First-principles data

r2SCAN+rVV10 gives Sr₂SiS₄ (space group Ama2) a volume per atom of 24.9 Å3/atom.

r²SCAN gives RaBe3O4 (space group P-62c) a ΔE(VB1–VB2) of 0.12 eV.